{"formula": "BaLaS₂", "sg": "#194", "xc": "r2SCAN+rVV10", "spectral position of the reflectivity minimum [nm]": 670, "R at the reflectance dip [%]": 7}